Calculated properties

| Compound | Symmetry | System | Functional | Remark | Result |
|---|---|---|---|---|---|
| Ra2Al | C2/m | - | optB86b-vdW | - | volume 48.5 A^3/atom |
| KBaCu2Te4 | I4mm | (116) surface | GGA-PBEsol | - | surface energy per unit area 0.35 J/m² |
| Si2Te3 | P-31m | - | Boltzmann equation in r2SCAN+rVV10 | - | Wigner coherence term as a fraction of the total lattice thermal conductivity at 300 K (r2SCAN, Boltzmann transport) 5.01 %; mean relative phonon linewidth at 300 K (BTE, r2SCAN) 2.99 % |
| Nd4SbTe3 | I4/mmm | - | r2SCAN+rVV10 | 4f levels left out | calculated band gap 0.00 eV |
| Li2CdGeO4 | Pmn21 | - | r2SCAN, of the electrons alone, at long wavelengths | - | refractive index anisotropy (Δn) 0.075; index of refraction (n) 1.815 |
| SrCaPb | Pnma | - | HSE06 hybrid DFT | - | lattice thermal conductivity along the most conductive direction at 300 K from the Boltzmann transport equation with HSE06 1.45 W/m·K |
| FeN (iron mononitride) | F-43m | (110) facet | r2SCAN meta-GGA | - | ionization potential 4.37 eV |
| AgHg2GaS4 | Pmn21 | - | r2SCAN+rVV10 | - | magnetization M 0.00 μB per atom |